We ran MACE-MPA-0+D3(BJ) (machine-learned potential) on CuMn2InS4 (I-42m) and found that its shear modulus (Hill average) is 14.10 GPa, its Young's modulus (Hill average) is 39.41 GPa, its Poisson's ratio (Hill average) is 0.397, its longitudinal speed of sound in a polycrystal is 4.477 km/s, its transverse speed of sound in a polycrystal is 1.849 km/s and its elastic Debye temperature is 225.9 K.
We ran PET-OMAD-S (machine-learned potential) on Sr4PN3 (Cm) and found that its shear modulus (Hill average) is 23.35 GPa, its Young's modulus (Hill average) is 55.09 GPa, its highest zone-centre vibration of the computed cell is 1528 cm⁻¹, its Poisson's ratio (Hill average) is 0.180, its longitudinal speed of sound in a polycrystal is 4.024 km/s and its transverse speed of sound in a polycrystal is 2.515 km/s.
We ran LDA on HfRuIrAl (F-43m) and found that its shear modulus (Hill average) is 124.8 GPa, its Young's modulus (Hill average) is 320.0 GPa, its elastic constant C11 is 415.2 GPa, its elastic constant C12 is 160.1 GPa, its elastic constant C44 is 123.0 GPa and its Poisson's ratio (Hill average) is 0.282.
We ran PET-OMat-S+D3(BJ) (machine-learned potential) on ordered GaTe0.25Se0.25S0.5 (Cm) and found that its shear modulus (Hill average) is 17.27 GPa, its Young's modulus (Hill average) is 43.31 GPa, its highest zone-centre vibration of the computed cell is 327.4 cm⁻¹, its energy of mixing from Ga2SeS and Ga2TeS in the C2/m structure is 8.33 meV/atom and its Poisson's ratio (Hill average) is 0.254.
We ran PBEsol on Cs2RbGaF6 (C2/m) and found that its shear modulus (Hill average) is 14.35 GPa, its Young's modulus (Hill average) is 38.11 GPa, its highest zone-centre vibration of the computed cell is 514.4 cm⁻¹, its energy of mixing from Rb3GaF6 and Cs3GaF6 in the P-1 structure is -20.90 meV/atom, its Poisson's ratio (Hill average) is 0.328 and its longitudinal speed of sound in a polycrystal is 3.464 km/s.
When Pd5AgSi (P4/mmm) is calculated with PET-OMat-S (machine-learned potential), the shear modulus (Hill average) is 44.02 GPa, the Young's modulus (Hill average) is 119.6 GPa, the elastic constant C11 is 186.8 GPa, the elastic constant C12 is 123.0 GPa, the elastic constant C13 is 115.8 GPa and the elastic constant C33 is 187.6 GPa.
When HgSc2SeTe3 (P1) is calculated with PBEsol, the shear modulus (Hill average) is 6.64 GPa, the Young's modulus (Hill average) is 17.96 GPa, the Poisson's ratio (Hill average) is 0.353, the longitudinal speed of sound in a polycrystal is 2.333 km/s and the transverse speed of sound in a polycrystal is 1.111 km/s.
We ran SevenNet-0 (machine-learned potential) on HfTi5Mo2Ga4 (C2/m) and found that its shear modulus (Hill average) is 15.44 GPa, its Young's modulus (Hill average) is 44.65 GPa, its highest zone-centre vibration of the computed cell is 219.2 cm⁻¹, its energy of mixing from Ti3MoGa2 and Hf3MoGa2 in the Cmmm structure is 25.36 meV/atom, its Poisson's ratio (Hill average) is 0.446 and its longitudinal speed of sound in a polycrystal is 4.596 km/s.
We ran PET-OMAD-S (machine-learned potential) on B2NP (P3m1) and found that its shear modulus (Hill average) is 164.0 GPa, its Young's modulus (Hill average) is 392.9 GPa, its elastic constant C11 is 386.1 GPa, its elastic constant C12 is 85.93 GPa, its elastic constant C13 is 109.5 GPa and its elastic constant C33 is 621.0 GPa.
When Li2MgTiSe4 (P2/m) is calculated with PBEsol, the shear modulus (Hill average) is 27.17 GPa, the Young's modulus (Hill average) is 68.72 GPa, the Poisson's ratio (Hill average) is 0.265, the longitudinal speed of sound in a polycrystal is 4.385 km/s, the transverse speed of sound in a polycrystal is 2.480 km/s and the elastic Debye temperature is 308.3 K.
When BaCaBO3F (P-6) is calculated with SevenNet-l3i5 (machine-learned potential), the shear modulus (Hill average) is 27.41 GPa, the Young's modulus (Hill average) is 72.60 GPa, the elastic constant C11 is 93.46 GPa, the elastic constant C12 is 54.56 GPa, the elastic constant C13 is 44.05 GPa and the elastic constant C33 is 157.2 GPa.
We ran SevenNet-0 (machine-learned potential) on Fe6Co2NiSi3 (Imm2) and found that its shear modulus (Hill average) is 41.96 GPa, its Young's modulus (Hill average) is 117.4 GPa, its highest zone-centre vibration of the computed cell is 345.6 cm⁻¹, its energy of mixing from Fe2CoSi and Fe2NiSi in the F-43m structure is -4.293 meV/atom, its Poisson's ratio (Hill average) is 0.399 and its longitudinal speed of sound in a polycrystal is 5.785 km/s.